DFT results

orthorhombic Y₂Ni₂Au (Cmmm) was studied in r2SCAN, where its bulk resistivity times mean free path along the axis where the product is largest equals 13.8 ×10⁻¹⁶ Ω m². triclinic PbMnPuO₅ (P1̄) was studied in r²SCAN+U, where its magnetic moment on the manganese atom equals 3.84 μ_B. Cu4PtO5 (P2/m) was studied in r²SCAN+U, where its energy above the convex hull equals 15 meV/atom, its ρ equals 7.81 g/cc and its SOC-corrected formation energy equals -0.767 eV atom⁻¹. tetragonal K₃Ag₂MgF₉ (P4/mmm) was studied in r2SCAN, where its absorption cross section per particle volume (C_abs/V) for a small sphere immersed in water, 400 to 700 nm equals 7.7 μm²/μm³ and its absorption cross section per particle volume (C_abs/V) for a small sphere immersed in water, 700 to 1350 nm equals 45 μm²/μm³. C6H8N2O4S (P21/m) was studied in r²SCAN + spin-orbit coupling, where its spin-splitting energy ΔE (VB) equals 0.00 meV, its linear-in-k valence-band spin-splitting parameter equals 0.00 eV Å, its conduction-band spin splitting Δ_c equals 0.00 meV and its coefficient α of the linear-in-k spin splitting in the conduction band equals 0.00 eV Å. Within r²SCAN shifted to the HSE06 gap, monoclinic Sm(OH)₂F (P2₁/m) is found to have a RI at 589 nm (25° from the c axis) of 1.68, a n(589 nm) at 56° from the a axis of 1.69 and a refractive index along the b axis at 589 nm of 1.69. tetragonal Au₃SnSb₂ (I4/mmm) was studied in r2SCAN, where its volume per atom equals 23.3 Å³ per atom. Within r2SCAN, orthorhombic V₂CrRu₃ (Cmmm) is found to have a CIELAB lightness L* of 83, a color coordinate a* of -1, a yellowness (b*) of -1 and a C* of 1. Within r2SCAN, tetragonal BaCu₂SnGe (P4/nmm) is found to have an ε_2 at 0.5 eV excluding the intraband (Drude) term of 37, an ε_2 at 0.75 eV excluding the intraband (Drude) term of 25, an ε_2 at 1 eV excluding the intraband (Drude) term of 19, an ε_2 at 1.25 eV excluding the intraband (Drude) term of 17, an ε_2 at 1.5 eV excluding the intraband (Drude) term of 16 and an ε_2 at 2 eV excluding the intraband (Drude) term of 9.3. rhombohedral Zr₂BSe (R3̄m) was studied in r2SCAN, where its reflectivity for light of wavelength 450 nm equals 39 %, its reflectivity for light of wavelength 550 nm equals 38 %, its reflectivity for light of wavelength 633 nm equals 42 % and its reflectivity for light of wavelength 650 nm equals 43 %. Within r²SCAN+U, Na2Ti3Cl8 (C2/m) is found to have a valence band edge splitting ΔE_v between spin channels of 0.10 eV and an energy of the other spin channel's band edge above the conduction band minimum of 0.07 eV. Within r2SCAN, CaGeN2 (I-42d) is found to have an elastic shear modulus of 54.7 GPa, a Young's modulus of 143 GPa, a lateral contraction ratio ν of 0.31, a ρ of 4.45 g/cc, a bulk modulus B of 111 GPa and an elastic anisotropy index Aᵁ of 4.3. trigonal SrCaAl₂Si₂ (P3̄m1) was studied in r2SCAN, where its volume per atom equals 23.6 Å³ per atom. Tl3Ce2USe6 (C2/m) was studied in r²SCAN+rVV10 shifted to the HSE06 gap, where its refractive index along the b axis at 589 nm equals 2.60, its n_a(589 nm) equals 2.60 and its index of refraction at 589 nm for light polarized perpendicular to the ab-plane equals 2.97. Within r2SCAN, orthorhombic La₂Rh₂Ga (Immm) is found to have an EFG tensor eigenvalue V_zz for La of 6.20 ×10²¹ V/m², a La-site field-gradient asymmetry parameter of 0.33, an absolute value of the nuclear quadrupole coupling constant of lanthanum of 30.9 MHz, a max. NQR freq. (La) of 6.55 MHz, an EFG tensor eigenvalue V_zz for Rh of 13.8 ×10²¹ V/m² and a Rh-site field-gradient asymmetry parameter of 0.54. orthorhombic EuPtGa (Pnma) was studied in r2SCAN, where its logarithmic volume derivative of the magnetic moment equals 0.05 and its bulk modulus B equals 89.7 GPa.